At the WC level, Ba₃Bi₂O₇ in I4/mmm (ε_biax = +1% in the (001) plane) shows a density of states within about 0.4 eV of the Fermi energy of 0.147 states/eV per atom.
According to MS-PBEl, Y₃Ni₄Ge₄ in Immm has a density of states within about 0.4 eV of the Fermi energy of 0.571 states/eV per atom.
At the GGA-PBEsol level, HfZrV6Ge4 in Amm2 (on the lattice of HfZrTi6Ge4) shows a density of states within about 0.4 eV of the Fermi energy of 0.673 states/eV per atom.
At the GGA-PBEsol level, HfFe₄Al₈ in I4/mmm (pressure: 2.5 GPa) shows a density of states within about 0.4 eV of the Fermi energy of 0.534 states/eV per atom, a spin polarization near EF of -15.72 %, a highest spin moment of any atom of 1.231 μ_B, a magneto-crystalline anisotropy energy per atom (positive values indicate an easy axis) of -0.103 meV per atom, a MAE per unit volume (positive for easy-axis anisotropy) of -1.233 MJ/m³ and an orbital moment m_orb of the most strongly magnetic element of 0.031 μ_B.